Calculated properties

harmonic transition-state theory on RPBE//rev-vdW-DF2 predicts that the reaction Mo(CH2CHCH2)Cp(CO)2* + O* → Mo(CH2CHCH2)(CO)2* + cyclo[CH(O)CHCHCHCH]* on Mo(110) precovered with 4.6 O per nm² (1.75 nm² cell) (remark: the barrier may be too low, as DFT didn't follow the whole path; DFT didn't follow the whole path; may be too fast, as any rise to the separated fragments isn't counted) has a log10 of the forward rate coefficient in s⁻¹ per surface site at 200 °C, for unit coverages of the reactants of -26.2, a log10 of the forward rate coefficient in s⁻¹ per surface site at 300 °C, for unit coverages of the reactants of -19.4 and a log10 of the forward rate coefficient in s⁻¹ per surface site at 400 °C, for unit coverages of the reactants of -14.6.
PBEsol on r2SCAN geometries gives Na impurity in NbN (space group #187) (element-rich limits at μi = μi(pure element) or where a vacancy formation energy reaches zero, other compounds neglected) (remark: not checked against measurements; a structure wasn't relaxed in its final electronic state) a Q_int (equilibrium, Nb-rich, from the most stable site) of 8.43 eV and a Q_int (equilibrium, N-rich, from the most stable site) of 11.10 eV.